crystal	case	theory	remark	result
amorphous InGaZnO_x (In/Ga/Zn molar ratio 3/1/2)	metal atom (of those within 4 Å) whose 1s level changes most at interstitial H (charge +1)	HSE06 ΔSCF on r2SCAN geometries	not checked against measurements; a learned potential made the glass; some sites aren't minima in HSE06; some sites include a lasting rearrangement of the glass	scatter (1σ) of the core-level Ga 2p binding-energy shift (over 7 sites where that is Ga) 0.37 eV; scatter (1σ) of the core-level In 3d binding-energy shift (over 11 sites where that is In) 0.26 eV
In-Ga-O in the amorphous phase (In:Ga at. ratio 1:2)	nearest metal to an H on metal at an O vacancy holding two H (charge +2)	r2SCAN ΔSCF	not checked against measurements; a learned potential made the glass; some sites aren't minima in HSE06; some sites include a lasting rearrangement of the glass	scatter (1σ) of the core-level Ga 2p binding-energy shift (over 8 sites where that is Ga) 0.21 eV
In-Ga-O in the amorphous phase (In:Ga at. ratio 3:1)	nearest metal to an H on metal at an O vacancy holding one H (charge -1; with two electrons trapped on metals)	r2SCAN ΔSCF	not checked against measurements; a learned potential made the glass; most sites may ionize in a larger cell; some sites aren't minima in HSE06; some sites include a lasting rearrangement of the glass; most sites are probably less stable than at charge +1	scatter (1σ) of the core-level Ga 2p binding-energy shift (over 7 sites where that is Ga) 0.13 eV